DFT results

| compound | symmetry | case | method | result |
|---|---|---|---|---|
| Co3 Ga1 Zr4 | P4/mmm, no. 123 | - | PBEsol+DMFT | largest lasting moment of a d shell in the paramagnet 0.551 μB; largest instantaneous moment of a d shell 1.508 μB; mass enhancement of the quasiparticles 1.617 |
| 1T-CrTe2 | P-3m1 | - | PBEsol+DMFT | largest lasting moment of a d shell in the paramagnet 3.193 μB; largest instantaneous moment of a d shell 3.447 μB |
| Mn1 O2 Se2 Sr2 Zn1 | P3m1, no. 156 | - | PBEsol+DMFT | largest lasting moment of a d shell in the paramagnet 4.785 μB; largest instantaneous moment of a d shell 4.808 μB |
| Fe1 Mn3 Nb2 Ta2 | Pmm2, no. 25 | superlattice with 4/4 periodicity | PBEsol+DMFT | largest lasting moment of a d shell in the paramagnet 0.803 μB; largest instantaneous moment of a d shell 1.855 μB; mass enhancement of the quasiparticles 1.592 |
| Co1 Fe3 Pt2 | P2/m, no. 10 | - | PBEsol+DMFT | largest lasting moment of a d shell in the paramagnet 2.424 μB; largest instantaneous moment of a d shell 2.709 μB |
| indium vanadate-V | - | - | PBEsol+DMFT | largest lasting moment of a d shell in the paramagnet 0.000 μB; largest instantaneous moment of a d shell 1.454 μB |
| Fe2 Ge3 Mn4 Pb3 | Pmmm, no. 47 | superlattice with 1/1 periodicity | PBEsol+DMFT | largest lasting moment of a d shell in the paramagnet 2.209 μB; largest instantaneous moment of a d shell 2.767 μB |